crystal  space group  system  theory  result
ZnCdHg2SeTe3  Pmm2  -  hybrid DFT (HSE06)  formation energy -0.4 eV/atom
ordered Si2.5Ge1.5C  R3m  under an applied pressure of 4 GPa  HSE12s  calculated energy band gap 0.0 eV